Calculated properties

According to r2SCAN, the Mg-Rh-Ag compound Mg$_3$RhAg (Cmcm, no. 63) has a volume of 17.2 Å³ per atom.
According to r2SCAN+rVV10, GdNdH$_2$Cl$_4$ (P-6m2, no. 187) (remark: 4f levels left out) has an energy above hull of 4 meV/atom, a density of 4.46 g/cm³ and a net moment without the 4f moments of Nd of 0.00 μB per formula unit.
According to HSE06, MgPt3O6 (Cmmm) has a calculated least direct gap of 1.37 eV, a calculated band gap with spin-orbit coupling of 1.23 eV and a calculated least direct gap with spin-orbit coupling of 1.26 eV.
According to r2SCAN, the Mg-Ag-Al compound Mg$_5$Ag$_6$Al (Immm, no. 71) has a states at the Fermi level per eV per atom of its element (Ag 4d) of 0.029 and a states at the Fermi level per eV per atom of its element (Al 3p) of 0.41.
At the r2SCAN level, lanthanum disilicide (LaSi$_2$) (C2/m, no. 12) shows a volume of 22.6 Å³ per atom.
At the r2SCAN level, the La-Pt compound La$_2$Pt$_3$ (Cmce, no. 64) shows a reflectance (450 nm) of 47 %, a reflectance (550 nm) of 47 %, a reflectance (633 nm) of 45 % and a reflectance (650 nm) of 45 %.
According to r2SCAN, Ac$_2$SiO$_7$C (P-1, no. 2) has a volume of 13.9 Å³ per atom.
At the r2SCAN level, CuCmOTe (P4/nmm) shows a net moment of 0.00 μB per formula unit.
At the r2SCAN+rVV10 level, the zinc scandium telluride ZnScTe (R-3m, no. 166) shows an interband ε2 (3 eV) of 15 and an interband ε2 (5 eV) of 7.5.
At the r2SCAN level, CeCdAsN (P4/nmm) shows a formation energy of -1.05 eV per atom.
According to r2SCAN, AgAu4Zn4 (I4/m) has a mean Bader basin volume (Ag) of 16.5 Å³, a mean Bader basin volume (Au) of 19.7 Å³ and a mean Bader basin volume (Zn) of 12.6 Å³.
At the r2SCAN level, the Pd-Pt-Cu compound PdPt$_6$Cu (P4/mmm, no. 123) shows a unscreened plasma energy of free electrons of 5.94 eV, a least unscreened plasma energy over polarisations of 5.42 eV, a plasmonic quality −ε1/ε2 at 633 nm of 0.99, a sunlight absorbed by an opaque piece of 21 %, a daylight through a 10 nm film of 19 % and a width of hyperbolic range of 0.00 eV.
According to r2SCAN, TaRu3 (Pnma) has a width of hyperbolic range of 0.00 eV and a mean interband ε2 from 800 to 2500 nm of 81.
At the r2SCAN level, the Nb-V-Mn compound NbVMn$_2$ (Fm-3m, no. 225) shows a wavelength (dip in reflectance) of 460 nm and a reflectance (dip in reflectance) of 50 %.
At the r2SCAN+rVV10 level, Au$_3$Sb$_2$Te$_2$ (P-1, no. 2) shows a bulk modulus of 40 GPa.
According to r2SCAN+rVV10 shifted to the HSE06 gap, the thallium lead zirconium sulfide Tl$_2$PbZrS$_4$ (C2/c, no. 15) has a calculated onset above band gap of 0.98 eV, an onset of direct absorption at 10 per μm of 2.77 eV, a direct absorption at 589 nm of 0.00 per μm and an efficiency of an ideal solar cell 0.5 μm thick by direct absorption of 7.8 %.